DFT results

We ran PET-MAD-S 1.6 (machine-learned potential) on RbIF6 in R-3m and found that its bulk modulus B is 18 GPa.